{"compound": "cubic Ge", "space_group": "Fd-3m, #227", "system": "Zr_Ge at the (111) extrinsic stacking fault, charge q = 0, vs. the same site in the bulk crystal", "method": "PBEsol on rescaled r2SCAN geometries (VASP)", "remark": "not checked against measurements; a lower structure may be missing", "segregation energy in a cubic-stacked layer 1.2 Å from the fault centre [eV]": -0.492, "site energy at 2.0 Å from the fault center (hexagonal stacking) [eV]": 0.150}
{"compound": "GaAs", "space_group": "F-43m", "system": "C on As's site at the intrinsic stacking fault on (111), charge -1, relative to its site in the bulk on the polar fault's lower-energy side", "method": "HSE06 on r2SCAN geometries (VASP)", "remark": "not checked against measurements; uncertain by about 0.005 eV from the potential step across the fault", "relative defect energy ΔE at a hexagonal (h) site 0.4 Å from the fault mid-plane towards the anion-polar face [eV]": 0.052, "site energy at 2.9 Å from the fault center toward the cation face (hexagonal stacking) [eV]": 0.043, "site energy at 3.7 Å from the fault center toward the anion face (cubic stacking) [eV]": 0.012}